Computed values

At the LAK on r²SCAN geometries level, a Zn atom (bonded to 4 O at 1.97 to 2.02 Å) in amorphous multicomponent oxide with In, Ga and Zn cations in a mole ratio of 1:1:2 (pristine, quenched model 5) (remark: such values missed their lab check; a learned potential made the glass) shows a zinc-67 quadrupolar coupling C_Q of -10.8 MHz. According to RPBE//PBE0-D3(BJ), the gas-phase reaction cyclo[C(CH3)(SiH3)CHCHCHCH] → cyclo[CH(CH3)CHCHCHCH] + SiH2 (remark: not checked against measurements) has a molar reaction enthalpy at 298 K of 214.3 kJ/mol. At the DD-r²SCAN level, a La-on-Hf substitution next to an interstitial H atom in monoclinic HfO2 in #14 (spin-polarized, total moment 2 μB at charge state +2 and 1 μB at charge state +1) (remark: the same atoms are lower as another defect; the host also self-traps holes; such values missed their lab check) shows a vertical photoionization energy for hole emission from charge state +2 of 2.15 eV. At the r²SCAN level, cleavage through a sheet of Mg on Si sites in the (111) plane of Si in #227 (1.95 Mg atoms/nm² (1 per 4 primitive surface cells), charge-neutral supercell, cleaved between atomic layers 2.36 Å apart) shows a decohesion energy without relaxation at a separation of 2.2 Å beyond the equilibrium interplanar spacing of 2.615 J/m2 and an unrelaxed W_sep at large separation of 2.749 J/m2. At the harmonic transition-state theory on RPBE//rev-vdW-DF2 level, OSiO(ads) → SiO(ads) + O(ads) on Si-terminated CoSi2(111) shows a log10 of the forward rate coefficient in s⁻¹ at 200 °C of -1.3, a log10 of the forward rate coefficient in s⁻¹ at 300 °C of 1.3, a log10 of the forward rate coefficient in s⁻¹ at 400 °C of 3.1 and a log10 of the reverse rate coefficient in s⁻¹ per surface site at 300 °C, for unit coverages of the reacting species of 11.1. At the r²SCAN-D4//ωB97X-D3(BJ) level, the gas-phase dissociation VO(OiPr) → VO + OiPr (remark: not checked against measurements) shows a bond cleavage energy at 0 K of 3.78 eV. At the r²SCAN+rVV10 level, CoCp(CO)2 adsorbed on hydroxylated hexagonal La2O3(0001), with 10.0 OH per nm² (coverage 0.83 per nm², intact) (remark: not checked against measurements; one of several forms of this termination; the surface is metastable, as it has a lower form; a bond of the surface opens) shows an adsorption energy, negative when adsorption is favourable of -1.36 eV. At the PBEsol on r²SCAN+rVV10 geometries level, wurtzite AlN with Sr replacing Al at the 180° domain wall on (11-20) (inversion domain boundary of armchair type, q = -1, areal defect density 1/(107 Å²)) (remark: not checked against measurements; a deeper place may be missing; uncorrected for its images' field, which can attract the wall) shows a binding energy between defect and domain wall, Eb > 0 for attraction of 0.050 eV. At the optB88-vdW//rev-vdW-DF2 level, the elementary step cyclo[CCHCHCHCH]* → cyclo[CCCHCHCH]* + H* on the Mo(111) surface (remark: not checked against measurements) shows an energy of reaction with all species adsorbed separately of -0.61 eV. At the ωB97X-D3(BJ) level, gaseous pyrazine shows an E_ZPE of 2.113 eV. According to GGA-PBEsol, HfRhSi in #62 (DFT-r2SCAN optimised structure, b0 < a0 < c0) has a ρλ along the a axis at constant λ of 21.8 ×10⁻¹⁶ Ω m², a (ρ₀λ)_b, constant mean free path of 15.5 ×10⁻¹⁶ Ω m², a product of bulk resistivity and electron mean free path for current along c, with constant mean free path of 13.7 ×10⁻¹⁶ Ω m² and a resistivity times electron mean free path (same λ for all states, from the directional mean of the conductivity) of 16.4 ×10⁻¹⁶ Ω m². According to CCSD(T)//ωB97X-D3(BJ), gas-phase TiI4 fragmenting into TiI3 and atomic iodine (remark: not checked against measurements; some of this molecule's thresholds have a large triples correction) has a bond cleavage energy at 0 K of 2.61 eV. At the HSE06 ΔSCF on r²SCAN geometries level, a Zn atom (with a share of the trapped electrons; neighbours O at 1.90, 1.93 and 2.05 Å; nearest metal In at 2.64 Å; 4.1 Å from the defect) at interstitial H (charge -1; as a hydroxyl; nearest metals Zn at 2.1 Å, In at 2.4 Å, Zn at 2.5 Å, Zn at 2.6 Å and Zn at 2.9 Å) in amorphous multicomponent oxide with In, Ga and Zn cations in a mole ratio of 5:1:6 (remark: not checked against measurements; a learned potential made the glass; the structure isn't a minimum in HSE06; it may ionize in a larger cell; metals trap two of the electrons, and in HSE06 such forms are almost never as stable as charge +1; includes a lasting rearrangement of the glass; without the cell's charged background, about 0.2 eV higher per unit of positive charge) shows a Zn 2p core-level shift (CLS) from the mean Zn binding energy in the pristine film of -0.38 eV. At the r²SCAN level, a Ga atom (bonded to 4 O; 3.24 Å from the defect) at an O vacancy holding one H (charge +1; as H on metal; the missing O was bonded to 2 Ga and 2 Zn; nearest metals Ga at 1.9 Å, Zn at 2.0 Å, Zn at 2.3 Å, Ga at 2.4 Å and Ga at 3.2 Å) in a-Ga-Zn-O (cation ratio Ga:Zn = 5:1) (remark: such values missed their lab check; a learned potential made the glass) shows a ⁷¹Ga quadrupolar coupling constant C_Q of 10.4 MHz and an electric-field-gradient (EFG) asymmetry η of 0.18. At the CCSD(T)//ωB97X-D3(BJ) level, the gas-phase ion-pair formation e⁻ + Zr(NMe2)(OH) → Zr(NMe2)⁺ (rearranged) + OH⁻ + e⁻ (remark: not checked against measurements; a ground state's spin is unsure) shows a thermochemical threshold at 0 K of 9.50 eV. According to HISS, Co on Hf's site in HfZrO4 in Pc (net spin 4 μB at charge -1 and 3 μB at charge -2) (remark: the host also self-traps holes; such barriers missed their lab check, and real ones can be far lower) has a hole capture barrier from Marcus theory (initial charge state -2) of 0.24 eV. According to HSE06 on r²SCAN geometries, GaN:S (P6_3mc, N_S = 9.2×10²⁰ cm⁻³, substitutional on 2.08% of the N sublattice) (neutral dopants in a periodic supercell, undoped r2SCAN lattice parameters, without SOC) (remark: not checked against measurements) has a rigid-band EF − E_CBM of the pure host at equal electron concentration of 1.159 eV and a Fermi-level DOS of the undoped crystal in the rigid-band approximation (RBA) at the same electron density n of 1.6e+21 per eV per cm³. According to scalar-relativistic r²SCAN, a pair of neutral S and In atoms in vacuum (lowest-energy electronic state found) has a relative energy E_rel of the second-lowest vs. the lowest electronic configuration found at 0.3 Å of 0.16 eV and a relative energy E_rel of the second-lowest vs. the lowest electronic configuration found at 0.6 Å of 0.38 eV. According to rev-vdW-DF2//r²SCAN+rVV10, the removal of one surface atom as NH3(g) on (10-10)-oriented β-Si3N4 with HCl adsorbed on its bare surface to an areal density of 4.5 nm⁻² (1.32 nm^2 surface supercell) (remark: not checked against measurements; a rebuilt layer, which a real surface needn't reach; an upper bound) has an energy cost of removal at the easiest site found, with any ligands abstracted from the surface of 6.41 eV. At the HSE06 on r²SCAN geometries (VASP) level, Zr on Ge's site at the I3 (T2) stacking fault on (0001) in Ge in #194 (net charge 0, measured from its energy on the bulk site) (remark: not checked against measurements; a lower structure may be missing) shows an E_seg (hexagonal stacking, 1.2 Å from the fault midplane) of 0.337 eV, a site energy ΔE in a cubic (ABC) stacking environment, 2.1 Å from the central plane of the planar defect of 0.000 eV and a site energy ΔE in a cubic (ABC) stacking environment, 4.5 Å from the central plane of the planar defect of -0.005 eV. According to r²SCAN with HSE06 band edges, a Si-on-Ga substitution in zincblende GaP (remark: not converged with the cell's size; this method missed its lab check) has a transition level ε(1+/0) measured from the VBM of 2.00 eV and a donor ionization energy (1+/0) of 0.25 eV. When GaP (F-43m) is measured, the defect level below the conduction band is 85.1 meV (for Si, donor, Ga site, optical). When GaP (zincblende, F-43m) is measured, the defect level below the conduction band is 0.082 eV (for Si, donor). According to transition-state theory on r²SCAN+rVV10, the reaction [C4H9S]* + Mo(NMe2)4 → NMe2* + [C4H9S]Mo(NMe2)3 (Mo(NMe2)4 = tetrakis(dimethylamido)molybdenum) at a full inhibitor layer of butanethiol (bound by BuSH → C4H9S* + ½ H2; 5.6 per nm²), less one molecule per cell, on clean (100)-oriented TiN surface (in-plane cell area 1.78 nm², pressure of the gas 10 Pa) (remark: not checked against measurements; from a constrained structure, not a true saddle; its electronic state is in doubt; the reference layer relaxed to a lower form; with estimated vibrations) has an Ea(from adsorbed state, 250 °C) in the Arrhenius rate law of 3.68 eV, a lg(A/s⁻¹) for the forward reaction of the adsorbed reactant, T = 250 °C of 8.0, a log k (base 10, k in s⁻¹) for the surface reaction from the adsorbed state at 250 °C of -27.5 and a decadic logarithm of the reaction probability per incident molecule at 250 °C of -40.7. At the RPBE level, Pt6/Al(111) (lowest-energy geometry found, no chemical reaction with the support) (remark: the same calculation in r2SCAN+rVV10 missed its lab check; a larger cell may hold a lower, longer shape; rests on an intact structure that is metastable against reacting with the surface; a cluster reacted with the surface in this method) shows a binding energy per atom relative to isolated adatoms (positive = bound) of -0.04 eV, an E_(N−1) + E1 − EN (adsorbed clusters and isolated adatom) of -0.24 eV, an energy per atom relative to the bulk metal of -0.77 eV, a binding energy per atom relative to free atoms (positive = bound) of 5.60 eV and a fragmentation energy into adsorbed clusters of 3 and 3 atoms of -0.67 eV. According to LAK on r²SCAN geometries, an In atom (bonded to 6 O at 2.13 to 2.47 Å) in amorphous In-Ga-Zn oxide (In:Ga:Zn = 5:1:3) (defect-free, quenched sample 4) (remark: such values missed their lab check, which had only other elements; a learned potential made the glass) has a ¹¹⁵In NMR quadrupolar coupling parameter C_Q of 226 MHz.